Simulation summary

At the r2SCAN+rVV10 level, CaPtBi2 (P4/nmm) shows a volume per atom of 26 A^3/atom.
At the DFT (r2SCAN) level, Sr4GeN4 (P21/c) shows a volume per atom of 18 A^3/atom.
At the DFT (r2SCAN) level, ThZrC2 (R-3m) (NSP calculation) shows a volume per atom of 16 A^3/atom.
At the DFT (r2SCAN) level, CaPd2Ag (I4/mmm) shows a volume per atom of 18 A^3/atom.
According to r2SCAN+rVV10, NaPt2Se3 (P63mc) has a volume per atom of 22 A^3/atom.
According to DFT (r2SCAN), AgNb31N32 (Pm-3m) has a volume per atom of 11 A^3/atom.
At the DFT (r2SCAN) level, CaCdGe (P-62m) shows a volume per atom of 23 A^3/atom.
At the DFT (r2SCAN) level, Sm3Ir (Pnma) shows a volume per atom of 29 A^3/atom.
At the DFT (r2SCAN) level, Ti5Ni2Zn4 (I4/mmm) shows a volume per atom of 14 A^3/atom.
At the optB86b-vdW level, YPt17O36 (P-3m1) shows a volume per atom of 12 A^3/atom.
According to DFT (r2SCAN), TiCuGe (Pnma) has a volume per atom of 14 A^3/atom.
According to DFT (r2SCAN), Ca7Cu16MoS16 (C2/m) has a volume per atom of 17 A^3/atom.